compound	symmetry	system	theory	formation energy per atom [eV/atom]
Co2OTe	No. 156	-	DFT (PBEsol)	-0.29
BiSbSeTe2	No. 160	-	vdW-DF-C09	-0.26
MnPdGe	P-62m	spins ferromagnetic	DFT (PBE)	-0.28
Al4CuIr	No. 97	-	PET-OMat-S (machine-learned potential)	-0.41